First-principles data

## RhSnF7 (space group C2221), (110) surface
r2SCAN results
E_ads of CO (this calculation's functional): -2.55 eV
intramolecular bond distance in adsorbed CO: 1.127 angstrom

## LiAlZr6I12 (space group R-3), (11-20)-oriented surface
r2SCAN+rVV10 results
E_ads of CO (this calculation's functional): -1.12 eV
intramolecular bond distance in adsorbed CO: 1.139 angstrom

## fluorite CdF2 (space group Fm-3m), (111) surface
r2SCAN results
E_ads of CO (this calculation's functional): -0.29 eV
intramolecular bond distance in adsorbed CO: 1.123 angstrom